Computed values

BLYP predicts that Cd3PbS4 in Pm-3m, No. 221 has a ΔEf of -0.46 eV atom⁻¹.
HSE gives MgHgTe2 in Pmn21, No. 31 (at 4 GPa) (remark: doubtful: two programs disagree under PBEsol; without LO-TO splitting) a maximum zone-center phonon frequency (no LO-TO splitting) of 294 cm^-1.
r²SCAN gives LaLuCu2O4 in P-3m1, No. 164 a ΔEf of -2.52 eV atom⁻¹.
r2SCAN+SOC predicts that YPd2AlGa2 in P-3m1, No. 164 (on the lattice of YPd2ZnGa2) has a DOS within ~0.2 eV of EF of 0.449 states/eV per atom.
r²SCAN predicts that NbW2MoB4 in Amm2 has an electron-phonon interaction constant lambda of 0.453 and an electron mean free path (EMFP) at room temperature of 7.712 nm.
r²SCAN predicts that MoRu4Al3 in P4/mmm, No. 123 (remark: without LO-TO splitting) has a maximum zone-center phonon frequency (no LO-TO splitting) of 378 cm^-1.
r²SCAN gives magnesium germanium nitride in R3m, No. 160 (-0.5% uniaxial strain along [0001]) (remark: without LO-TO splitting) a maximum zone-center phonon frequency (no LO-TO splitting) of 839 cm^-1.
PET-OMat-S (machine-learned potential) predicts that Mg4IrCu in I422, No. 97 has an elastic modulus C44 of 33.90 GPa, a Poisson's ratio νH in the Hill approximation of 0.296, a longitudinal wave speed cL in a polycrystal of 4.486 km s⁻¹, an isotropic aggregate VS of 2.414 km s⁻¹ and an elastic Debye temperature θD of 304.4 K.
r²SCAN gives molybdenum diarsenide in C2/m, No. 12 (-1.6% biaxial strain in the (001) plane) a DOS within ~0.2 eV of EF of 0.278 states/eV per atom, a strain energy per atom of 8.157 meV/atom and a mean biaxial stress (tension positive) of -5.121 GPa.
HSE predicts that In4Cu4BiSb3 in P-43m, No. 215 has a calculated band-gap energy of 0.00 eV.
r2SCAN+D3(BJ)-ATM gives ZnCd2C3N6 in C2/m a maximum phonon frequency at Γ (simulation cell) of 2056 cm^-1.
PET-MAD-S 1.6 (machine-learned potential) gives TiPtSi in P-62m, No. 189 a bulk modulus K of 184 GPa.
HSE06+D3 predicts that rhombohedral molybdenum disulphide (-2% uniaxial strain along [1-100]) (remark: doubtful: two programs disagree under rVV10) has a cell length c of 18.71 angstrom. Experimentally, unstrained MoS2 (3R, R3m) has a = 3.17, c = 18.38 Å.
r²SCAN gives Sr4Au4BiSb3 in P-43m (remark: without LO-TO splitting) a maximum zone-center phonon frequency (no LO-TO splitting) of 149 cm^-1.
HSE predicts that Al5AsSb4 in R3m, No. 160 (at 6 GPa) has an a-axis lattice constant of 4.173 angstrom, a cell length c of 51.22 angstrom, a crystal density of 4.496 g/cm3, an avg. NN distance rNN of 2.534 angstrom, a minimum first-shell coordination distance d_min of As of 2.411 angstrom and a maximum distance from As to its first-shell neighbors of 2.498 angstrom.
r²SCAN predicts that Be2CdZn2S5 in R3m, No. 160 (+3% biaxial strain in the (11-20) plane, other dimensions held) has a strain energy per atom of 18.86 meV/atom and a mean biaxial stress (tension positive) of 5.077 GPa.